At the r²SCAN level, the (010) surface of MnOF2 (P2_1/c) (thickness t = 9.8 Å) shows a maximum local spin moment of 4.015 μ_B. According to r2SCAN+D4, substitutional Bi on the S site (BiS) (site 2 of 4) in SrB2S4 (Cc) (substitution level 1/24) (remark: doubtful: the result may have an error that comes from the set-up or the analysis) has a maximum local spin moment of 0.196 μ_B.